First-principles data

MgBaLi2AsPO8 (space group P3, no. 143), Hg dopant on a Li site (HgLi) (site 1 of 2), 16.7% Hg substitution / DFT-PBEsol / total magnetic moment per cell 0.999 μ_B / maximum local spin moment 0.357 μ_B